DFT results

## Be12Cr in I4/mmm, tetragonal
r2SCAN+rVV10 results
density of states within about 0.4 eV of the Fermi energy: 0.164 states/eV per atom
spin polarization near the Fermi level: -14.19 %
maximum site-projected spin moment: 2.479 μB